Simulation summary

Formula, Symmetry, Theory, Remark, Mixing enthalpy with respect to P4/mmm BaCaTi2O6 and P4/mmm BaPbTi2O6 [meV atom⁻¹]
Ba2CaO12PbTi4, I4/mmm, LDA+U, doubtful: it includes the strain energy of another functional's geometry, 2.167